C14H6Br2O2 (P-1, triclinic), at 8 GPa by rVV10 => calculated band gap 0.84 eV
scheelite-type KTcO4 (I41/a), +0.8% biaxial strain in the (001) plane by hybrid DFT (HSE06) => calculated band gap 4.79 eV
Cs5CoSeO2 (P4/mmm, tetragonal) by DD-r2SCANH => calculated band gap 2.39 eV
hexagonal Ni3N, +1% biaxial strain in the (10-10) plane by hybrid DFT (HSE06) => calculated band gap 0.00 eV
calcite-type FeBO3, -2% uniaxial strain along [0001] by DFT (r2SCAN) => calculated band gap 1.71 eV
K4Cd4As2BiSb (I4mm) by rev-vdW-DF2 => calculated band gap 0.00 eV
SrCuF4 (I4/mcm, tetragonal) by DFT (PBEsol) => calculated band gap 1.03 eV
GeSe2 (P2_1/c, monoclinic), on the lattice of SiSe2 by GW (G0W0 from r2SCAN) => calculated band gap 2.78 eV [experiment: unstrained GeSe2 (amorphous): optical gap = 2.24 eV (298 K, approximate)]